Calculated properties

Within DFT (LDA), the (110) surface of tetragonal Ta4NbW (space group P4/mmm) (film 9.2 angstroms in thickness) is found to have a work function Φ of 4.91 eV.

Within SOGGA, the (110) surface of tetragonal Hf3Zr2C2N3 (space group I4mm) (film 4.6 angstroms in thickness) (remark: doubtful: it includes the strain energy of another functional's geometry) is found to have an E_surf of 2.00 J m-2.

Within r2SCAN+SOC, the (110) surface of tetragonal Zr4WZn3 (space group P4/mmm) (film 9.5 angstroms in thickness) is found to have a theoretical bandgap of 0.00 eV.

Within DFT-PBEsol, the Al_Zn defect in monoclinic Au3Ag2Zn2 (space group C2/m) (on 1 of 8 sublattice sites) is found to have a N(E) within ~0.4 eV of E_F of 0.251 states/eV per atom.

Within DFT-PBEsol, triclinic ScSeS (space group P-1) is found to have a theoretical bandgap of 0.71 eV.

Within hybrid DFT (HSE06), the (11-20) surface of TaSn2 (space group P6222) (11.6 Å film) is found to have a N(E) within ~0.2 eV of E_F of 0.430 states/eV per atom.

Mn substituting for Pd in Pt2PdNi6 (space group P42/mnm) (1 in 4) was studied in PET-OMat-S (machine-learned potential), where its energy of substitution equals -0.63 eV.

The (100) surface of monoclinic CrPtNi3 (space group C2/m) (film 19.0 angstroms in thickness) was studied in hybrid DFT (HSE06) (remark: doubtful: it includes the strain energy of another functional's geometry), where its E_surf equals 1.91 J m-2.

Ti3Ta2C4 (space group C2/m) was studied in HSEsol, where its N(E) within ~0.4 eV of E_F equals 0.258 states/eV per atom.

Within DFT-PBEsol, the (11-20) surface of PbSnO3 (space group R-3) (8.2 Å film) is found to have an E_surf of 0.69 J m-2.

hexagonal Pd6SiSb2 (space group P-62m) was studied in hybrid DFT (HSE06) (remark: doubtful: it includes the strain energy of another functional's geometry), where its formation enthalpy equals -0.73 eV per atom.

The (001) surface of monoclinic Nb4Au (space group C2/m) (film 21.7 angstroms in thickness) was studied in DFT-PBEsol, where its E_surf equals 2.38 J m-2.